crystal & symmetry & system & theory & remark & result \\
\hline
dimerized Si(100)-(2×1) surface saturated with one H atom per dimer atom & - & reaction Si-H* + Ru(cymene)(chd) → Si-Ru(cymene)(chd·H)* (Ru(cymene)(chd) = (1,3-cyclohexadiene)(p-cymene)ruthenium), A = 1.18 nm² per cell & rev-vdW-DF2//r²SCAN+rVV10 & r2SCAN+rVV10 missed its lab check on barriers; a lower path may exist; the saddle covers only part of the step & transition-state energy (relative to the separated reactants) 0.68 eV \\
the reaction Al(CH3)Cl* → AlCl* + CH3* on Al/Rh-terminated RhAl(110) & - & - & rev-vdW-DF2 & - & Al-C distance in the transition state (breaking bond) 2.56 Å; magnitude of the transition state's imaginary frequency (rigid slab) 57 cm-1; net Bader charge on the adsorbate in the transition state 0.75 e; zero-point correction to the forward barrier 0.00 eV \\
polar orthorhombic (Pca21) HfO2 with Ce on 9.38% of the cation sites & - & stress-free, one quasi-random Hf29Ce3O64 cell, single domain, axis 1 the long one and 3 along the polarization as counted from fluorite & DFT (LDA) & not checked against measurements & elastic constant C44 91 GPa; elastic constant C55 92 GPa; elastic constant C66 130 GPa \\
monoclinic Ga$_{2}$O$_{3}$ & - & Co interstitial (Co$_{i}$), dopant-favourable growth limit, μ_Co − μ_Co(elemental) = 0 eV & r²SCAN with HSE06 band edges & a lower state may be missing; not checked against measurements & formation energy with Fermi level at valence band top (charge +2) -2.72 eV; formation energy with Fermi level at valence band top (charge +1) 0.17 eV; formation energy with Fermi level at valence band top (charge 0) 4.15 eV; formation energy with Fermi level at valence band top (charge -1) 8.79 eV; formation energy with Fermi level in mid gap 1.48 eV \\
the aqueous cleavage of the Ge-O bond of Ge(OH)3-OGe(OH)3 (a cluster model of GeO2) by HF with H3O⁺ & - & 3 further explicit waters, etchant at 1 mol/L, its parts already together, associative path & ωB97M-V/SMD//B3LYP-D4 & this method missed its lab check & electronic energy of the reactant complex relative to the separated reactants -63.0 kJ/mol; electronic energy of the first transition state relative to the separated reactants (Ge-F forms) -54.7 kJ/mol; electronic energy of the first intermediate relative to the separated reactants (adduct) -74.8 kJ/mol; electronic energy of the second transition state relative to the separated reactants (H transfer) -71.5 kJ/mol; electronic energy of the second intermediate relative to the separated reactants (adduct) -83.3 kJ/mol; electronic energy of the third transition state relative to the separated reactants (Ge-O breaks) -70.1 kJ/mol \\
OH-terminated amorphous SiO$_{2}$ (4.1 OH nm⁻²) & - & reaction [C2H3O2]* + Mo(CO)6 → [C2H3O2]Mo(CO)5* + CO at a full inhibitor layer of acetic acid (bound by AcOH + OH* → C2H3O2* + H2O; 3.4 per nm²), A = 1.45 nm² per cell & r²SCAN+rVV10 & not checked against measurements; from a constrained structure, not a true saddle; one patch of a glass that a learned potential made; the slab has a lower form & transition-state energy (relative to the separated reactants) 0.69 eV; activation barrier (from the adsorbed state) 1.39 eV \\
ZrN & Fm-3m, no. 225 & Si$_{i}$ diffusion & DFT-r2SCAN & not checked against measurements & energy of the true interstitial above the lowest form, where it takes a host atom's site 1.93 eV \\
solid Ca(C9H10BN6)2 (C9H10BN6 has SMILES c1cnn([BH-](n2cccn2)n2cccn2)c1) & - & hypothetical P21/c molecular crystal with 4 formula units in the primitive cell, packing taken from the Sr analog & rev-vdW-DF2 & - & mean Ca-N bond length 2.467 Å; shortest intermolecular N-H contact 2.48 Å; shortest intermolecular C-H contact 2.61 Å; shortest intermolecular C-C contact 3.28 Å \\